Computed values

According to PET-MAD-S 1.6 (machine-learned potential), TaCu5 (P-62m) (+2% uniaxial strain along [0001]) has a mean atomic volume of 12.8 Å^3/atom.
At the rev-vdW-DF2 level, AlSeCl (Pmmn, #59) (at a pressure of 2 GPa) shows a mean atomic volume of 20.5 Å^3/atom.